{"formula": "Rb2AgSrCl5", "sg": "Cmc21", "xc": "r2SCAN+rVV10", "mean Bader basin volume (Rb) [Å³]": 27.0, "mean Bader basin volume (Ag) [Å³]": 23.1, "mean Bader basin volume (Sr) [Å³]": 18.8, "mean Bader basin volume (Cl) [Å³]": 33.5}
{"formula": "CdFr₂S₂", "sg": "Ibam, #72", "xc": "r2SCAN+rVV10", "mean Bader basin volume (Fr) [Å³]": 43.6, "mean Bader basin volume (Cd) [Å³]": 18.6, "mean Bader basin volume (S) [Å³]": 36.1}
{"formula": "Ca₃LaRh₂", "sg": "C2/m, #12", "xc": "DFT-r2SCAN", "mean Bader basin volume (Ca) [Å³]": 17.7, "mean Bader basin volume (La) [Å³]": 25.7, "mean Bader basin volume (Rh) [Å³]": 41.2}
{"formula": "Ag₃BaTe₃", "sg": "P6₃/m, #176", "xc": "r2SCAN+rVV10", "mean Bader basin volume (Ag) [Å³]": 21.7, "mean Bader basin volume (Ba) [Å³]": 27.2, "mean Bader basin volume (Te) [Å³]": 39.3}
{"formula": "HfSTe", "sg": "P3m1, #156", "xc": "r2SCAN+rVV10", "mean Bader basin volume (Hf) [Å³]": 13.5, "mean Bader basin volume (Te) [Å³]": 37.1, "mean Bader basin volume (S) [Å³]": 29.1}
{"formula": "ReAl12", "sg": "Im-3", "xc": "DFT-r2SCAN", "mean Bader basin volume (Re) [Å³]": 43.6, "mean Bader basin volume (Al) [Å³]": 13.8}
{"formula": "Gd₂OS₂", "sg": "P2₁/c, #14", "xc": "DFT-r2SCAN", "mean Bader basin volume (Gd) [Å³]": 15.9, "mean Bader basin volume (O) [Å³]": 13.0, "mean Bader basin volume (S) [Å³]": 27.6}
{"formula": "Fe₄NiRh", "sg": "C2/m, #12", "xc": "DFT-r2SCAN", "mean Bader basin volume (Fe) [Å³]": 11.2, "mean Bader basin volume (Ni) [Å³]": 12.4, "mean Bader basin volume (Rh) [Å³]": 16.2}
{"formula": "CuMn₁₀N₈", "sg": "C2/m, #12", "xc": "DFT-r2SCAN", "mean Bader basin volume (Cu) [Å³]": 11.9, "mean Bader basin volume (Mn) [Å³]": 10.0, "mean Bader basin volume (N) [Å³]": 10.6}
{"formula": "Al₃Ga₂Mg", "sg": "C2/m, #12", "xc": "DFT-r2SCAN", "mean Bader basin volume (Mg) [Å³]": 6.5, "mean Bader basin volume (Ga) [Å³]": 24.7, "mean Bader basin volume (Al) [Å³]": 16.1}
{"formula": "YPt2Au", "sg": "I4/mmm", "xc": "DFT-r2SCAN", "mean Bader basin volume (Y) [Å³]": 12.7, "mean Bader basin volume (Pt) [Å³]": 20.2, "mean Bader basin volume (Au) [Å³]": 19.3}
{"formula": "BiCo₄O₈", "sg": "C2/m, #12", "xc": "r2SCAN+U", "mean Bader basin volume (Bi) [Å³]": 20.0, "mean Bader basin volume (Co) [Å³]": 7.0, "mean Bader basin volume (O) [Å³]": 12.8}
{"formula": "BiMgPd₅", "sg": "P4/mmm, #123", "xc": "DFT-r2SCAN", "mean Bader basin volume (Mg) [Å³]": 5.4, "mean Bader basin volume (Pd) [Å³]": 19.0, "mean Bader basin volume (Bi) [Å³]": 21.9}
{"formula": "B₂NiRuSr", "sg": "I4̄m2, #119", "xc": "DFT-r2SCAN", "mean Bader basin volume (Sr) [Å³]": 18.6, "mean Bader basin volume (Ni) [Å³]": 12.6, "mean Bader basin volume (Ru) [Å³]": 17.7, "mean Bader basin volume (B) [Å³]": 13.2}
{"formula": "Fe₂Sc₇Se₂", "sg": "Imm2, #44", "xc": "DFT-r2SCAN", "mean Bader basin volume (Sc) [Å³]": 13.7, "mean Bader basin volume (Fe) [Å³]": 32.6, "mean Bader basin volume (Se) [Å³]": 29.5}
{"formula": "AsCs₃O₃S", "sg": "P2₁/m, #11", "xc": "r2SCAN+rVV10", "mean Bader basin volume (Cs) [Å³]": 34.9, "mean Bader basin volume (As) [Å³]": 9.4, "mean Bader basin volume (O) [Å³]": 17.7, "mean Bader basin volume (S) [Å³]": 34.9}
{"formula": "FO₄V₂", "sg": "Cc, #9", "xc": "r2SCAN+U", "mean Bader basin volume (V) [Å³]": 7.5, "mean Bader basin volume (O) [Å³]": 16.5, "mean Bader basin volume (F) [Å³]": 15.1}
{"formula": "Ti2Cu2In", "sg": "P4/mbm", "xc": "DFT-r2SCAN", "mean Bader basin volume (Ti) [Å³]": 11.3, "mean Bader basin volume (Cu) [Å³]": 16.9, "mean Bader basin volume (In) [Å³]": 21.7}
{"formula": "As₄La₂NiRh₃", "sg": "P4̄m2, #115", "xc": "DFT-r2SCAN", "mean Bader basin volume (La) [Å³]": 20.8, "mean Bader basin volume (Ni) [Å³]": 14.0, "mean Bader basin volume (Rh) [Å³]": 18.3, "mean Bader basin volume (As) [Å³]": 18.3}
{"formula": "Ga₃GePd₄Sr₂", "sg": "P4̄m2, #115", "xc": "DFT-r2SCAN", "mean Bader basin volume (Sr) [Å³]": 18.3, "mean Bader basin volume (Pd) [Å³]": 22.9, "mean Bader basin volume (Ga) [Å³]": 17.0, "mean Bader basin volume (Ge) [Å³]": 19.6}
{"formula": "AuHf₄Pd₁₅", "sg": "P4/mmm, #123", "xc": "DFT-r2SCAN", "mean Bader basin volume (Hf) [Å³]": 12.3, "mean Bader basin volume (Pd) [Å³]": 16.5, "mean Bader basin volume (Au) [Å³]": 18.1}
{"formula": "CaNi2Al5", "sg": "Immm", "xc": "DFT-r2SCAN", "mean Bader basin volume (Ca) [Å³]": 14.3, "mean Bader basin volume (Ni) [Å³]": 30.4, "mean Bader basin volume (Al) [Å³]": 11.6}
{"formula": "Sr4Pd4Al", "sg": "P42/n", "xc": "DFT-r2SCAN", "mean Bader basin volume (Sr) [Å³]": 21.9, "mean Bader basin volume (Pd) [Å³]": 36.3, "mean Bader basin volume (Al) [Å³]": 11.1}
{"formula": "C₁₁H₁₅ClN₂O₂", "sg": "P2₁/m, #11", "xc": "r2SCAN+rVV10", "mean Bader basin volume (C) [Å³]": 8.9, "mean Bader basin volume (H) [Å³]": 6.1, "mean Bader basin volume (O) [Å³]": 16.2, "mean Bader basin volume (N) [Å³]": 9.6, "mean Bader basin volume (Cl) [Å³]": 28.8}
{"formula": "K (potassium)", "sg": "Im3̄m, #229", "xc": "DFT-r2SCAN", "mean Bader basin volume (K) [Å³]": 65.2}
{"formula": "AsBrEuO₂", "sg": "P2₁/m, #11", "xc": "DFT-r2SCAN", "mean Bader basin volume (Eu) [Å³]": 19.6, "mean Bader basin volume (As) [Å³]": 16.8, "mean Bader basin volume (O) [Å³]": 14.1, "mean Bader basin volume (Br) [Å³]": 38.4}
{"formula": "chondrodite (F₂Mg₅O₈Si₂)", "xc": "DFT-r2SCAN", "mean Bader basin volume (Mg) [Å³]": 4.7, "mean Bader basin volume (Si) [Å³]": 2.8, "mean Bader basin volume (O) [Å³]": 15.0, "mean Bader basin volume (F) [Å³]": 14.2}
{"formula": "B₆Fe₃Ni₂₀", "sg": "Fm3̄m, #225", "xc": "DFT-r2SCAN", "mean Bader basin volume (Fe) [Å³]": 10.4, "mean Bader basin volume (Ni) [Å³]": 10.3, "mean Bader basin volume (B) [Å³]": 7.1}
{"formula": "CrS₃Y", "sg": "Pnma, #62", "xc": "DFT-r2SCAN", "mean Bader basin volume (Y) [Å³]": 14.2, "mean Bader basin volume (Cr) [Å³]": 9.5, "mean Bader basin volume (S) [Å³]": 22.4}
{"formula": "P₃Ru₆Si", "sg": "P2₁/m, #11", "xc": "DFT-r2SCAN", "mean Bader basin volume (Ru) [Å³]": 15.0, "mean Bader basin volume (Si) [Å³]": 10.8, "mean Bader basin volume (P) [Å³]": 12.2}
{"formula": "NiO₅Ti₂", "sg": "C2/c, #15", "xc": "r2SCAN+U", "mean Bader basin volume (Ni) [Å³]": 8.8, "mean Bader basin volume (Ti) [Å³]": 7.0, "mean Bader basin volume (O) [Å³]": 12.2}
{"formula": "CuNiTe", "sg": "F4̄3m, #216", "xc": "DFT-r2SCAN", "mean Bader basin volume (Cu) [Å³]": 13.1, "mean Bader basin volume (Ni) [Å³]": 12.2, "mean Bader basin volume (Te) [Å³]": 24.1}